{"formula": "HF-modified (5.5 nm⁻²) reconstructed a-SiO2 surface with free OH", "case": "recoil ejection of OSiF2(OH) from the surface, COM kick to OSiF2(OH) along the outward normal, 1 O-Si bond to slab, group's O at depth 2.54 Å from topmost atom, A_cell = 1.45 nm², T = 0 K", "xc": "r2SCAN", "remark": "a learned potential made the glass", "mean Bader charge of the Si bonded to it (before the kick) [e]": 3.24}